amorphous B13Co57Cr30 alloy was studied in DFT-r2SCAN (remark: a learned potential made the glass), where its specific heat capacity in the harmonic approximation at 100 K equals 0.234 kJ/(kg K), its specific heat capacity in the harmonic approximation at 150 K equals 0.329 kJ/(kg K), its specific heat capacity in the harmonic approximation at 200 K equals 0.382 kJ/(kg K), its specific heat capacity in the harmonic approximation at 250 K equals 0.414 kJ/(kg K), its specific heat capacity in the harmonic approximation at 300 K equals 0.435 kJ/(kg K) and its specific heat capacity in the harmonic approximation at 400 K equals 0.458 kJ/(kg K).
Within r²SCAN+rVV10, a-Zr0.64Ti0.08Nb0.06Te0.22O2.03 (remark: a learned potential made the glass) is found to have a specific heat capacity in the harmonic approximation at 100 K of 0.181 kJ/(kg K), a specific heat capacity in the harmonic approximation at 150 K of 0.278 kJ/(kg K), a specific heat capacity in the harmonic approximation at 200 K of 0.352 kJ/(kg K), a specific heat capacity in the harmonic approximation at 250 K of 0.407 kJ/(kg K), a specific heat capacity in the harmonic approximation at 300 K of 0.447 kJ/(kg K) and a specific heat capacity in the harmonic approximation at 400 K of 0.498 kJ/(kg K).